Simulation summary

Crystal	Space group	Case	Theory	Result
hafnium monosilicide (HfSi)	Pnma, no. 62	vacancies created by randomly removing Hf atoms, 6.2 per 100 lattice sites, or 12% of the Hf sites	PBEsol	shortest Hf–Hf distance 3.21 Å; shortest Hf–Si distance 2.62 Å; shortest Si–Si distance 2.34 Å
Al3Hf	I4/mmm	randomly placed Hf vacancies, D022 structure, 6.2 per 100 lattice sites, or 25% of the Hf sites	PBEsol	shortest Hf–Hf distance 3.74 Å; shortest Hf–Al distance 2.72 Å; shortest Al–Al distance 2.67 Å